Computed values

We ran r²SCAN+rVV10 with HSE06 band edges on Ba₅Sb₄(100) [Cmce] covered by BaS(100) [Fm3̄m], lattice match 2 and found that its VBO (film relative to the substrate) is -1.91 eV and its CBO (film relative to the substrate) is 0.438 eV.
When MgS(100) [Fm3̄m] covered by CaTiO₃(010) [Pnma] is calculated with r²SCAN+rVV10 with HSE06 band edges, the VBO (film relative to the substrate) is -1.80 eV and the CBO (film relative to the substrate) is -1.71 eV.
We ran r²SCAN+rVV10 with HSE06 band edges on MgF₂(100) [P4₂/mnm] covered by MgO(100) [Fm3̄m] and found that its VBO (film relative to the substrate) is 4.53 eV and its CBO (film relative to the substrate) is 1.59 eV.
When CaMg₂N₂(0001) [P3̄m1] covered by MgO₂H₂(0001) [P3̄m1] is calculated with r²SCAN+rVV10 with HSE06 band edges, the VBO (film relative to the substrate) is -2.76 eV and the CBO (film relative to the substrate) is 0.482 eV.
We ran r²SCAN+rVV10 with HSE06 band edges on BaHfN₂(001) [P4/nmm] covered by NdOCl(001) [P4/nmm] (remark: 4f levels left out) and found that its VBO (film relative to the substrate) is -4.78 eV and its CBO (film relative to the substrate) is -0.979 eV.
When Fm-3m KF(100) on Fm-3m ZrO2(110), fit 2 is calculated with r²SCAN+rVV10 with HSE06 band edges, the VBO (film relative to the substrate) is -3.02 eV and the CBO (film relative to the substrate) is 0.387 eV.
When BaSiO₃(001) [P2₁2₁2₁] covered by TiO₂(110) [P4₂/mnm], lattice match 2 is calculated with r²SCAN+rVV10 with HSE06 band edges, the VBO (film relative to the substrate) is -0.203 eV and the CBO (film relative to the substrate) is -3.29 eV.
When NiCl₂(0001) [R3̄m] covered by MgF₂(100) [P4₂/mnm] is calculated with r²SCAN+rVV10 with HSE06 band edges, the VBO (film relative to the substrate) is -3.39 eV and the CBO (film relative to the substrate) is 2.01 eV.
When BiNbO₄(010) [Pnna] covered by GeO₂(101̄0) [P3₁21] is calculated with r²SCAN+rVV10 with HSE06 band edges, the VBO (film relative to the substrate) is -1.87 eV and the CBO (film relative to the substrate) is -0.576 eV.
We ran r²SCAN+rVV10 with HSE06 band edges on P63mc ZnO(10-10) on Pmn21 Cu2HgSiSe4(110) and found that its VBO (film relative to the substrate) is -1.37 eV and its CBO (film relative to the substrate) is 0.114 eV.
We ran r²SCAN+rVV10 with HSE06 band edges on AgScSe₂(0001) [P3̄m1] covered by CdCl₂(0001) [R3̄m], lattice match 2 and found that its VBO (film relative to the substrate) is -4.67 eV and its CBO (film relative to the substrate) is -1.16 eV.
When BaTi₂O₅(101̄) [C2] covered by CuBr(110) [F4̄3m] is calculated with r²SCAN+rVV10 with HSE06 band edges, the VBO (film relative to the substrate) is 1.85 eV and the CBO (film relative to the substrate) is 0.462 eV.